First-principles data

Task: estimate the DD-PBE0 on HSE06 geometries result for interstitial Ta in diamond cubic Si (Fd-3m) (charge +2, spin 3/2, about Td symmetry, nucleus: Si with 4 Si at 2.35 to 2.36 Å, 6.1 Å from the atom with the most spin, mean of 24 alike) (remark: sensitive to the k-mesh; the isotropic part lacks core polarization).
Answer: Fermi-contact hyperfine coupling a for silicon-29 -1.70 MHz and axial spin-dipolar term b of the ²⁹Si A-tensor (A∥ = a_iso + 2b) -0.33 MHz